Computed values

formula	space group	functional	density [g/cm³]	mean distance to the nearest neighbour [Å]	lattice constant a [Å]	lattice constant b [Å]	lattice constant c [Å]	β of the conventional cell [°]
HfTi2VO8	P2	DFT-PBEsol	5.324	1.920	5.376	5.388	5.567	118.8